Simulation summary

Q: What does HSE06-D3(BJ)//r2SCAN+rVV10 with a ωB97M-V cluster correction give for the etch step (*O)SiF3 + H2(g) → *OH + SiHF3(g) (H2 breaking the last Si-O back bond; once the site has reacted with 2 HF) on α-cristobalite SiO2(101) slab terminated by 4.9 single Si–OH groups per nm² of surface (supercell cross-section 1.63 nm²) (remark: r2SCAN+rVV10 missed its lab check on barriers)?
A: The E(TS) − E(adsorbed reactants) is 2.42 eV, the transition-state energy minus the sum of the isolated reactant energies is 2.34 eV, the energy barrier for the back reaction from the adsorbed product complex is 1.39 eV and the maximum energy increase from any state to any later state along the reaction path, counting desorption is 2.42 eV.

Q: What does ωB97M-V//r2SCAN+rVV10 give for the reaction Si(nPr)(OMe)3 → Si(nPr)(OMe)2* + OMe* (Si(nPr)(OMe)3 = trimethoxy(propyl)silane) on a-TiO2 (4.1 OH/nm²) (simulation cell cross-section 1.46 nm²) (remark: r2SCAN+rVV10 missed its lab check on barriers; one patch of a glass that a learned potential made)?
A: The E_TS − E_IS, with the adsorbed state as initial state (IS) is 0.25 eV and the transition-state level, with the zero of energy at the separated reactants is -1.18 eV.

Task: estimate the rev-vdW-DF2//r2SCAN+rVV10 result for the etch step (*Ge)SiH2F + H2O(g) → *GeH + SiH2F(OH)(g) (H2O breaking the last Si-Ge back bond) on H/Ge(111) at a coverage of one H on every top-layer Ge atom (supercell cross-section 1.25 nm²) (remark: r2SCAN+rVV10 missed its lab check on barriers).
Answer: E(TS) − E(adsorbed reactants) 0.97 eV, transition-state energy minus the sum of the isolated reactant energies 0.68 eV, energy barrier for the back reaction from the adsorbed product complex 1.51 eV and maximum energy increase from any state to any later state along the reaction path, counting desorption 0.97 eV

Task: estimate the r2SCAN+rVV10 result for the etch step (*Si)SiBr3 + Br2(g) → *SiBr + SiBr4(g) (Br2 breaking the last Si-Si back bond) on Si(111), with one H on each top Si atom (1.15 nm² cell) (remark: this method missed its lab check on barriers; a lower path may exist).
Answer: forward activation barrier starting from the adsorbed reactant 1.43 eV, relative energy of the transition state, with the separated reactants as zero 1.08 eV, energy barrier of the back reaction from the adsorbed products 3.80 eV and highest overall barrier between any state and a later state, with the desorption step counted 1.43 eV

Q: What does r2SCAN+rVV10 give for the reaction CH3O3S* + H2 → MeSO3H + H* at a full inhibitor layer of methanesulfonic acid (bound by MeSO3H + OH* → CH3SO3* + H2O; 3.6 per nm²) on a-Al2O3 (7.2 OH/nm²) (simulation cell cross-section 1.11 nm²) (remark: this method missed its lab check on layers' densities and losses; a lower path may exist; one patch of a glass that a learned potential made; the reference surface relaxed to a lower form; the slab has a lower form)?
A: The E_TS − E_IS, with the adsorbed state as initial state (IS) is 2.12 eV and the transition-state level, with the zero of energy at the separated reactants is 2.06 eV.

Q: What does HSE06-D3(BJ)//r2SCAN+rVV10 give for the reaction phenol → OPh* + H* (by O-H scission, opening one of the surface's Si-N bonds) on amorphous Si3N4 with 4.3 NH2 and 4.3 NH per nm² (1.16 nm² cell) (remark: r2SCAN+rVV10 missed its lab check on barriers; its edge-sharing tetrahedra may be unusually reactive; one patch of a glass that a learned potential made; the slab has a lower form)?
A: The E_TS − E_IS, with the adsorbed state as initial state (IS) is 1.25 eV and the transition-state level, with the zero of energy at the separated reactants is 0.07 eV.

Task: estimate the rev-vdW-DF2//r2SCAN+rVV10 result for the reaction ZnEt2 → C4H9Zn* + H* (by C-H scission; ZnEt2 = diethylzinc) at a full inhibitor layer of aniline (bound by aniline → C6H6N* + ½ H2; 2.6 per nm²) on clean (110) facet of Mo (simulation cell cross-section 1.54 nm²) (remark: not checked against measurements; its electronic state is in doubt; the inhibitors move aside, over an unknown barrier).
Answer: E_TS − E_IS, with the adsorbed state as initial state (IS) 2.11 eV

Task: estimate the RPBE//r2SCAN+rVV10 result for the reaction SiH2* → Si* + H2(g) (elimination from an adsorbed fragment; the group's H leaves with one of its own H atoms) bridging the two atoms of one dimer (Ge and Ge) on Si(001) 2×1 surface with the first layer replaced by Ge, without co-adsorbates (periodic surface cell, 2.36 nm²) (remark: not checked against measurements; a higher saddle may lie on the way).
Answer: forward activation energy 1.68 eV and reverse barrier height with respect to the products in their adsorbed state 0.50 eV

Task: estimate the HSE06-D3(BJ)//r2SCAN+rVV10 result for the reaction Ru(chd)(CO)3 → Ru(chd)(CO)2* + CO (Ru(chd)(CO)3 = tricarbonyl(1,3-cyclohexadiene)ruthenium) on a-MoO3 with 4.1 OH/nm² (Mo native oxide model) (simulation cell cross-section 1.46 nm²) (remark: r2SCAN+rVV10 missed its lab check on barriers; an electron probably moves on adsorption; from a constrained structure, not a true saddle; one patch of a glass that a learned potential made).
Answer: E_TS − E_IS, with the adsorbed state as initial state (IS) 1.09 eV

Task: estimate the optB88-vdW//r2SCAN+rVV10 result for the reaction C4H10O3P* → C4H10O2P* + O* at a full inhibitor layer of butylphosphonic acid (bound by BuPO3H2 → PC4H10O3* + ½ H2; 5.4 per nm²) on clean (111) facet of Cu (simulation cell cross-section 1.48 nm²) (remark: r2SCAN+rVV10 missed its lab check on layers' densities and losses; other bonds change too).
Answer: barrier height 2.34 eV

Task: estimate the rev-vdW-DF2//r2SCAN+rVV10 result for the reaction Mo(PhEt)2 → C16H19Mo* + H* (by C-H scission; Mo(PhEt)2 = bis(ethylbenzene)molybdenum) at a full inhibitor layer of bis(dimethylamino)dimethylsilane (bound by SiMe2(NMe2)2 → SiC4H12N* + C2H6N*; 1.3 per nm²) on bare W(110) (1.48 nm² cell) (remark: not checked against measurements; the inhibitors move aside, over an unknown barrier).
Answer: E_TS − E_IS, with the adsorbed state as initial state (IS) 1.40 eV

Task: estimate the r2SCAN+rVV10 result for the reaction Si-H + H2O → Si-OH + H2 of one molecule with one Si-H bond in hydrogenated amorphous silicon carbonitride (a-SiCN:H, 21 at.% H, Si46N32C26H28 cell) (one representative scissile bond of 1.46 Å, first coordination shells: 1 H and 3 N around the attacked Si, 1 Si around the leaving H) (remark: barely checked against measurements; the glass is a bond-switching model; other bonds change too; this glass's gap and easiest reactions may be those of defects; probably about 0.2 eV too low, to judge by coupled cluster on molecules).
Answer: activation energy relative to the molecule's lowest-energy state next to the bond 2.02 eV

Task: estimate the rev-vdW-DF2//r2SCAN+rVV10 result for the reaction H2(g) → H* + H* (dissociative adsorption; H goes to the N rest atom and H to the Ga adatom) at an adatom and the nearest rest atom (bare Ga and bare N) on Ga-adatom-stabilized clean GaN(000-1)-(2×2) surface (periodic surface cell, 1.05 nm²) (remark: r2SCAN+rVV10 missed its lab check on barriers).
Answer: surface reaction barrier from the adsorbed reactant, E_act 0.29 eV, ΔE‡ measured from the infinitely separated reactants 0.20 eV and reverse barrier height E_b,rev 2.81 eV

Q: What does r2SCAN on r2SCAN+rVV10 geometries give for the reaction Al-N + H2O → Al-OH + H-N of one molecule with one Al-N bond in amorphous phase of Al3O3N (for the bond with the lowest-lying transition state identified) (remark: barely checked against measurements; a learned potential made the glass; probably about 0.2 eV too low, to judge by coupled cluster on molecules; the search is unsure in glasses with a metal; the molecule may have easier ways to react)?
A: The activation energy relative to the molecule's lowest-energy state next to the bond is 0.47 eV.

Task: estimate the RPBE//r2SCAN+rVV10 result for the etch step *TaO + *Cl → TaOCl(g) (the Ta is an adatom, and takes Cl from the terrace) on Ta(110) + 3.3 Cl nm⁻² (terrace) (1.23 nm^2 surface supercell) (remark: not checked against measurements; a higher saddle may lie on the way).
Answer: barrier height 0.36 eV and energy barrier of the back reaction from the adsorbed products 0.11 eV

Task: estimate the ωB97M-V//r2SCAN+rVV10 result for the reaction Ru(dmbd)(CO)3 → Ru(dmbd)(CO)2* + CO (Ru(dmbd)(CO)3 = tricarbonyl(2,3-dimethylbutadiene)ruthenium) on a-HfO2 (6.7 OH/nm²) (simulation cell cross-section 1.19 nm²) (remark: r2SCAN+rVV10 missed its lab check on barriers; one patch of a glass that a learned potential made; other bonds change too; the saddle may be that of another motion).
Answer: E_TS − E_IS, with the adsorbed state as initial state (IS) 2.09 eV and transition-state level, with the zero of energy at the separated reactants 0.91 eV